First-principles data

## Ti4CoAlN2 (#187), pressure: 1.5 GPa
LDA results
density of states N(E) averaged over approximately EF ± 0.2 eV: 0.734 states/eV per atom

## MnFe (#187)
r²SCAN results
density of states N(E) averaged over approximately EF ± 0.2 eV: 1.130 states/eV per atom
average vF: 3.524 10⁵ m/s

## B2 YAu (#221)
GGA-PBEsol results
density of states N(E) averaged over approximately EF ± 0.2 eV: 0.593 states/eV per atom
average vF: 6.096 10⁵ m/s
Voigt–Reuss–Hill shear modulus: 36.13 GPa
Hill-averaged Young's modulus: 96.33 GPa
C11: 140.4 GPa
C12: 74.20 GPa

## CuSe (#194), relaxed from the NiAs structure type
PBE+D3(BJ) results
density of states N(E) averaged over approximately EF ± 0.2 eV: 0.599 states/eV per atom
average vF: 5.667 10⁵ m/s
relative total energy (P63/mmc phase taken as zero): -4.19 meV per atom